Computed values

Crystal & Case & Theory & E_LUMO − E_vac of the slab after reaction, with any gaseous byproduct removed [eV] \\
\hline
α-cristobalite SiO₂(101) surface with 4.9 single silanol groups/nm² & reaction Si-O-H* + AlMe3 → Si-O-AlMe2* + CH4 (next cycle's ligand exchange; following O-H* + SiCl4 → O-SiCl3* + HCl and then O-SiCl3* + H2O → O-SiCl2(OH)* + HCl and then O-SiCl2(OH)* + H2O → O-SiCl(OH)2* + HCl and then O-SiCl(OH)2* + H2O → O-Si(OH)3* + HCl; the grafted Si is bonded to one O of the surface), periodic cell with a 1.63 nm² cross section & HSE06-D3(BJ)//r²SCAN+rVV10 & -1.54 \\